Compound & Symmetry & System & Functional & Result \\
\hline
intermetallic Au2InSn & - & (11-20)-oriented slab, around 8 Å in thickness, indices relative to the ordered structure's axes, outermost In exchanged for Bi & HSE03 & average DOS within approximately ±0.2 eV of the Fermi level 0.380 states/eV per atom \\
orthorhombic HfV2P (hafnium vanadium phosphide) & Cmcm & (100) face, film thickness 5.0 Å & r2SCAN & average DOS within approximately ±0.2 eV of the Fermi level 1.012 states/eV per atom \\
WPtAu & P4/nmm & (101) surface, 8.1 Å film & optB88-vdW & average DOS within approximately ±0.2 eV of the Fermi level 0.634 states/eV per atom \\
monoclinic intermetallic La3Ag2Al4 & C2/m & - & PBEsol & average DOS within approximately ±0.2 eV of the Fermi level 0.679 states/eV per atom \\
tetragonal intermetallic RhCoNiAl3(110) & P4mm & film thickness 8.2 Å & PBEsol & average DOS within approximately ±0.2 eV of the Fermi level 0.474 states/eV per atom; degree of spin polarisation around E_F -2.60 %; largest local spin magnetic moment μ_spin 0.173 Bohr magnetons \\
tetragonal intermetallic CaY2Zn2(101) & P4/mbm & film thickness 11.8 Å & HSE06 & average DOS within approximately ±0.2 eV of the Fermi level 0.848 states/eV per atom \\
hexagonal intermetallic MoRu2Co(11-20) & P-6m2 & film thickness 6.7 Å & PBEsol & average DOS within approximately ±0.2 eV of the Fermi level 1.145 states/eV per atom; degree of spin polarisation around E_F -22.36 %; largest local spin magnetic moment μ_spin 1.716 Bohr magnetons \\
orthorhombic intermetallic Hf4RhPd(100) & Cmmm & film thickness 9.2 Å & r2SCAN+SOC & average DOS within approximately ±0.2 eV of the Fermi level 0.712 states/eV per atom \\
rhombohedral CaLa2P (calcium lanthanum phosphide) & R-3m & (11-20) face, film thickness 6.0 Å & HISS+SOC & average DOS within approximately ±0.2 eV of the Fermi level 1.167 states/eV per atom \\
In4GeS3 & I4/mmm & - & BEEF-vdW & average DOS within approximately ±0.2 eV of the Fermi level 0.261 states/eV per atom \\
intermetallic Sr2Zn6Ga3 & - & (10-10)-oriented slab, film thickness ~13 Å, plane indexed on the ordered lattice & PBEsol & average DOS within approximately ±0.2 eV of the Fermi level 0.428 states/eV per atom \\
rutile chromium dioxide & P42/mnm & - & rev-vdW-DF2+U & average DOS within approximately ±0.2 eV of the Fermi level 0.139 states/eV per atom; degree of spin polarisation around E_F 100 %; largest local spin magnetic moment μ_spin 2.423 Bohr magnetons \\